We ran HSE06 on V4O7 in P-1 and found that its enthalpy of formation is -2.68 eV atom⁻¹. Measurements on it find a formation enthalpy of -631 kcal/mol, or -2.49 eV/atom (298 K).
When MgMnTe₄ in P2₁/c, No. 14 is calculated with r²SCAN, the maximum local moment m_max is 4.43 μ_B, the magnetization is 0.00 T and the energy gain of the FM state over the most stable alternative spin configuration is -49 meV per magnetic atom.
When MgSn₂O₅ in Cmcm, No. 63 is calculated with r²SCAN, the relative mass loss Δm/m0 for the first O₂ release step is 14.0 %.
We ran r²SCAN on the (112) surface of Ca₅Si₃ in I4/mcm, No. 140 and found that its surface formation energy is 0.78 J/m².